DFT (r2SCAN) run on Pd3AgAu2 (space group Cmmm) finished: minimum Ag–Ag interatomic distance = 2.82 Å, minimum Au–Au interatomic distance = 2.83 Å, distance between the nearest palladium and gold atoms = 2.83 Å, minimum Pd–Pd interatomic distance = 2.83 Å